At the HSE06 level, CaB2Se6 (Cmce) shows a computed energy gap of 2.24 eV.